| formula | case | method | remark | result |
|---|---|---|---|---|
| bare Mo(110) | one impact of a neutral 5 eV F atom, incident along the normal, on a line that passes 0.87 Å from Mo at the top and 0.84 Å from Mo 2.1 Å below the top, slab at 0 K, depths below the host's highest atom, negative above it | r²SCAN molecular dynamics | one trajectory, not a mean | depth of the projectile at t = 1 fs -2.91 Å; depth of the projectile at t = 8 fs -2.28 Å; depth of the projectile at t = 14.5 fs -1.64 Å; depth of the projectile at t = 21 fs -1.14 Å; depth of the projectile at t = 23.7 fs -1.07 Å; depth of the projectile at t = 32.1 fs -1.17 Å |
| rearranged a-Si3N4 slab with NH2 and NH species | one impact of a neutral 25 eV He atom, incidence along the surface normal, impact parameter 1.12 Å with respect to N at 4.2 Å depth and 0.41 Å with respect to Si at 5.2 Å depth, surface temperature 0 K, depth counted downward from the top host atom | r²SCAN molecular dynamics | the pseudopotentials make the closest collision's repulsion too low; one trajectory, not a mean; a learned potential made the glass | depth of the projectile at t = 54.3 fs -1.18 Å |